{"formula": "MgPb₂S₃", "sg": "P3̄m1, #164", "case": "Sb substitutional on S (next to 3 Mg and 3 Pb), 1 in 12", "xc": "DFT (r2SCAN)", "calculated maximum bandgap in the neighbourhood of the Fermi energy [eV]": 0.714, "calculated highest occupied to lowest unoccupied eigenvalue gap [eV]": 0.000}